Simulation summary

rVV10 run on W₂V₂S₇Se (space group P3m1, no. 156) finished: density of states within about 0.4 eV of the Fermi energy = 0.242 states/eV per atom, spin polarisation near the Fermi level = -28.86 %, maximum site-projected spin moment = 0.783 μB
DFT (PBEsol) run on CaYRhPd (space group F-43m, no. 216), neutral calcium vacancy defect, 32-atom cell, from the pure elements finished: ΔEf = 2.80 eV
PBE0@PBE run on SnGeSi₂O₈ (space group P1, no. 1) finished: calculated E_gap = 5.98 eV
r2SCAN+SOC run on Hf3TaPt4Si4 (space group Pm) finished: ΔEf = -1.04 eV atom⁻¹
r2SCAN meta-GGA run on Ta₃W₂Mo (space group Cmmm, no. 65), neutral tungsten vacancy defect (site 3 of 3), 36-atom cell finished: mean radial displacement of the defect's first coordination shell (positive outward) = -0.056 Å, largest atomic shift in the host crystal = 0.060 Å
HSE06 hybrid DFT run on Nb₄SnC₂P(11-20) surface (space group P-6m2, no. 187), 6.5 Å film finished: calculated E_gap = 0.00 eV
r2SCAN meta-GGA run on VRuCoGa(1 1 0) surface (space group P4mm, no. 99), 6.3 Å film (remark: doubtful: it includes the strain energy of another functional's geometry) finished: specific surface energy = 2.05 J m-2
SevenNet-0 (machine-learned potential) run on Ta2AgAl3 (space group P63/mmc), (10-10) surface, 9.0 Å film finished: specific surface energy = 1.52 J m-2
HSE06 hybrid DFT run on CdHg₃ZnS₅ (space group Cm, no. 8), neutral hydrogen interstitial, 30-atom cell finished: calculated largest spacing between adjacent energy levels near the Fermi level = 0.651 eV, calculated energy separation between the highest filled and lowest empty states = 0.000 eV
HSE06+D3(BJ) run on Mo₃VSe₇Te (space group P3m1, no. 156), antimony-for-selenium substitution (site 7 of 7), 14.3% Sb finished: net μ_spin per cell = 1.927 μB, maximum site-projected spin moment = 1.369 μB
vdW-DF3-opt1 run on Zr₂Ta₂MoC₅ (space group Imm2, no. 44) (remark: doubtful: it includes the strain energy of another functional's geometry) finished: ΔEf = -0.68 eV atom⁻¹
r2SCAN+SOC run on V₅Ru₂(1 0 0) surface (space group C2/m, no. 12), 9.3 Å film (remark: doubtful: it includes the strain energy of another functional's geometry) finished: specific surface energy = 3.37 J m-2
DFT-LDA run on Cu₅Si₁₀Ge₂P₁₃ (space group Cm, no. 8), far pair finished: calculated energy separation between the highest filled and lowest empty states = 0.073 eV
DFT (PBEsol) run on V₅MnFe₄ (space group P4/mmm, no. 123) finished: magnetic moment per atom = 0.29 μB per atom
HSE06 hybrid DFT run on Cs₂KIrH₆ (space group Fm-3m, no. 225) finished: ΔEf = -0.41 eV atom⁻¹
optPBE-vdW run on ScTi₄In₅(1 0 1) surface (space group P4/mmm, no. 123), 11.9 Å film (remark: doubtful) finished: density of states within about 0.2 eV of the Fermi energy = 0.910 states/eV per atom, spin polarisation near the Fermi level = 18.83 %, maximum site-projected spin moment = 1.053 μB